Computed values

crystal  case  method  remark  result
free-standing HfO2 slab (parent phase: monoclinic P21/c, orientation: (111), cation layers: 5)  1×2 cell, bare  r2SCAN+rVV10  not checked against measurements  avg. cation Bader charge, cation layer no. 1 from surface, avg. of both faces 2.62 e; avg. cation Bader charge, cation layer no. 2 from surface, avg. of both faces 2.65 e; avg. cation Bader charge, cation layer no. 3 from surface, avg. of both faces 2.65 e
free-standing ZrO2 slab (parent phase: monoclinic P21/c, orientation: (010), cation layers: 6)  with 1 × (O added as a peroxide) on each face per 27 Å² cell  r2SCAN+rVV10  not checked against measurements  avg. cation Bader charge, cation layer no. 1 from surface, avg. of both faces 2.63 e; avg. cation Bader charge, cation layer no. 2 from surface, avg. of both faces 2.67 e; avg. cation Bader charge, cation layer no. 3 from surface, avg. of both faces 2.67 e
a free-standing (011) film of 12 cation layers cut from polar orthorhombic (Pca21) Hf0.5Zr0.5O2  polar axis c, Hf and Zr in alternate planes, with 1 × (F⁻ added on the positive face and O replaced by F on the negative face) per 37 Å² cell  r2SCAN+rVV10  not checked against measurements  mean cation q_Bader (cation layer 1 from the +P face) 2.63 e; mean cation q_Bader (cation layer 2 from the +P face) 2.65 e; mean cation q_Bader (cation layer 3 from the +P face) 2.66 e; mean cation q_Bader (cation layer 4 from the +P face) 2.67 e; mean cation q_Bader (cation layer 5 from the +P face) 2.67 e; mean cation q_Bader (cation layer 6 from the +P face) 2.67 e